Calculated properties

Pt3ZrCa2Ge4 (P-4m2, tetragonal) by MACE-MPA-0 (machine-learned potential) -> Hill shear modulus 25.01 GPa, VRH Young's modulus 68.77 GPa, elastic tensor component C11 108.2 GPa, elastic tensor component C12 71.40 GPa, elastic tensor component C13 85.55 GPa, elastic tensor component C33 142.7 GPa
Cu2Pt(11-20) slab (P-3m1, trigonal), 8.0 Å film by PBEsol -> mean density of states in a window of roughly ±0.2 eV centred on E_F 0.604 states/eV per atom
LuLiSTe (P3m1, trigonal), chlorine replacing tellurium, 1 in 9 by DD-RSH-CAM (remark: doubtful) -> net spin magnetisation per cell 1 μ_B
CdCrO6I(11-20) slab (P312, trigonal), 10.2 Å film by r2SCAN (remark: not the ground state) -> electron affinity χ 5.2 eV
Fe5Co (P2/m) by EAM (force field) -> bulk modulus B_0 177 GPa
Pb4SSe3 (C2/m), (010) surface, 4.3 Å film by HSE06 -> calculated minimum direct band gap 2.294 eV
GaFeRuHf (F-43m, cubic), neutral iron antisite on the ruthenium site, 32-atom cell by r2SCAN (remark: doubtful) -> mean density of states in a window of roughly ±0.4 eV centred on E_F 0.750 states/eV per atom, electron spin polarization in an energy window around E_F -44.26 %, net spin magnetisation per cell 9.997 μ_B, maximum site-projected spin moment 2.284 μ_B
UNi4Zn (F-43m) by HISS -> mean density of states in a window of roughly ±0.4 eV centred on E_F 0.624 states/eV per atom
Ni5RhTi6 (C2/m, monoclinic) by PBEsol -> mean density of states in a window of roughly ±0.4 eV centred on E_F 1.143 states/eV per atom
Ru5NbTi4(110) slab (P4/mmm, tetragonal), 8.7 Å film by BLYP -> calculated energy gap 0.0 eV
In2Ti(010) slab (Cmmm, orthorhombic), 13.1 Å film by BEEF-vdW -> calculated energy gap 0.0 eV
Sn2Ir2Mg (Pmmn, orthorhombic), neutral iridium-site vacancy (8-fold site), 30-atom cell by r2SCAN-L -> mean density of states in a window of roughly ±0.4 eV centred on E_F 0.374 states/eV per atom